Formula, System, Theory, Remark, Result
fluorine-terminated silicon (111) with one Si-F bond per top-layer atom, "etch step (*Si)3SiF + H2O(g) → (*Si)3Si(OH) + HF(g) (H2O replacing F), 1.15 nm² surface cell", HSE06-D3(BJ)//r²SCAN+rVV10 with a CCSD(T) cluster correction, not checked against measurements, "E_ads = E(surface + reactant) − E(surface) − E(reactant) -0.18 eV; reaction energy from separated reactants to separated products 0.25 eV; reaction energy ΔEr (free reactants to adsorbed products, desorption excluded) 0.11 eV; E_des of the gaseous product 0.13 eV"
α-cristobalite SiO₂(101) surface with 4.9 single silanols/nm², "etch step (*O)2(*S)SiF + HCl(g) → (*O)2SiClF + *SH (HCl breaking the Si-S back bond; S in place of one of the site's O neighbours), 1.63 nm² surface cell", RPBE//r²SCAN+rVV10, not checked against measurements, E_ads = E(surface + reactant) − E(surface) − E(reactant) -0.05 eV; energy change on forming the product from the separated reactants 1.46 eV